Computed values

| crystal | system | method | remark | result |
|---|---|---|---|---|
| reaction [NbOF₂(OH)₂(H₂O)]⁻ + HF ⇌ [NbOF₃(OH)(H₂O)]⁻ + H₂O in aqueous solution | - | LC-ωPBE-D3(BJ)/SMD//B3LYP-D4 with no outer waters | not checked against measurements, and ωB97M-V/SMD's mean absolute error on binding constants is 8.1 log units | decimal logarithm of the equilibrium constant K at 25 °C 10.9 |
| reaction [Ta(O₂)₂(OH)₂(H₂O)]⁻ + H₂O₂ ⇌ [Ta(O₂)₃(H₂O)₂]⁻ + H₂O in aqueous solution | ligand, in any protonation state: peroxide | ωB97M-V/C-PCM//B3LYP-D4 with no outer waters | not checked against measurements, and ωB97M-V/SMD's mean absolute error on binding constants is 8.1 log units | decimal logarithm of the equilibrium constant K at 25 °C -3.3 |
| the aqueous equilibrium [SiO2(OH)2]²⁻ + C4H6O5 ⇌ [Si(C4H3O5)(OH)3]²⁻ + H2O | ligand, in any protonation state: L-malate | PBE0-D3(BJ)/SMD//B3LYP-D4 with 12 explicit outer waters | not checked against measurements, and ωB97M-V/SMD's mean absolute error on binding constants is 1.8 log units | decimal logarithm of the equilibrium constant K at 25 °C 10.1 |
| reaction [PtCl₄(OH)₂]²⁻ + Cl⁻ + H⁺ ⇌ [PtCl₅(OH)]²⁻ + H₂O in aqueous solution | - | ωB97M-V/SMD//B3LYP-D4 with 12 explicit outer waters plus a DLPNO-CCSD(T) correction found without them | not checked against measurements, and ωB97M-V/SMD's mean absolute error on binding constants is 1.8 log units | decimal logarithm of the equilibrium constant K at 25 °C 5.7 |
| aqueous equilibrium [CrO3Cl]⁻ + Cl⁻ + H⁺ ⇌ [CrO2Cl2(OH)]⁻ | - | PBE0-D3(BJ)/SMD//B3LYP-D4 with no outer waters and a literature proton hydration energy | not checked against measurements, and ωB97M-V/SMD's mean absolute error on binding constants is 8.1 log units | decimal logarithm of the equilibrium constant K at 25 °C -8.0 |
| reaction [TeO(HO₂)₂(OH)₃]⁻ + H₂O₂ ⇌ [TeO(HO₂)₃(OH)₂]⁻ + H₂O in aqueous solution | ligand, in any protonation state: peroxide | PBE0-D3(BJ)/SMD//B3LYP-D4 with no outer waters | not checked against measurements, and ωB97M-V/SMD's mean absolute error on binding constants is 8.1 log units | decimal logarithm of the equilibrium constant K at 25 °C -2.8 |
| aqueous ligand substitution [SnCl₂(OH)₂(H₂O)₂] + H⁺ + Cl⁻ → [SnCl₃(OH)(H₂O)₂] + H₂O | - | ωB97M-V/C-PCM//B3LYP-D4 with no outer waters and a literature proton hydration energy | not checked against measurements, and ωB97M-V/SMD's mean absolute error on binding constants is 8.1 log units | decimal logarithm of the equilibrium constant K at 25 °C 4.1 |
| the aqueous equilibrium [SiF2(OH)3]⁻ + HF ⇌ [SiF3(OH)2]⁻ + H2O | - | PBE0-D3(BJ)/SMD//B3LYP-D4 with no outer waters | not checked against measurements, and ωB97M-V/SMD's mean absolute error on binding constants is 8.1 log units | decimal logarithm of the equilibrium constant K at 25 °C 7.8 |
| the aqueous equilibrium [ZrF2(OH)2(H2O)2] + HF + H2O ⇌ [ZrF3(OH)(H2O)4] | - | ωB97M-V/C-PCM//B3LYP-D4 with no outer waters | not checked against measurements, and ωB97M-V/SMD's mean absolute error on binding constants is 8.1 log units | decimal logarithm of the equilibrium constant K at 25 °C 5.2 |
| reaction [PtCl₅(OH)]²⁻ + Cl⁻ + H⁺ ⇌ [PtCl₆]²⁻ + H₂O in aqueous solution | - | DLPNO-CCSD(T)/CBS//B3LYP-D4 plus ωB97M-V/SMD solvation with no outer waters and a literature proton hydration energy | not checked against measurements, and ωB97M-V/SMD's mean absolute error on binding constants is 8.1 log units | decimal logarithm of the equilibrium constant K at 25 °C 15.0 |
| reaction [VO₂(OH)₂]⁻ + H₂O₂ ⇌ [VO(O₂)(OH)₂]⁻ + H₂O in aqueous solution | ligand, in any protonation state: peroxide | ωB97M-V/SMD//B3LYP-D4 with 12 explicit outer waters | not checked against measurements, and ωB97M-V/SMD's mean absolute error on binding constants is 1.8 log units | decimal logarithm of the equilibrium constant K at 25 °C 4.1; standard-state reaction Gibbs free energy (25 °C) -23.3 kJ/mol |
| reaction [VO₂(OH)₂]⁻ + C₂H₂O₄ ⇌ [VO₂(C₂O₄)(H₂O)]⁻ + H₂O in aqueous solution | ligand, in any protonation state: oxalate | ωB97M-V/SMD//B3LYP-D4 with no outer waters | not checked against measurements, and ωB97M-V/SMD's mean absolute error on binding constants is 8.1 log units | decimal logarithm of the equilibrium constant K at 25 °C 7.6; standard-state reaction Gibbs free energy (25 °C) -43.2 kJ/mol |